Calculated properties

According to ωB97M-V/SMD//B3LYP-D4 with no outer waters, TiF3(OH)2²⁻ (aq) (tbp, doublet) has an intrinsic atomic orbital partial charge on titanium of 1.40 e, an average IAO charge per F ligand of -0.71 e, a mean q_IAO per OH ligand of -0.63 e, a maximum hydrogen IAO charge of 0.364 e and a Ti spin population of 0.95.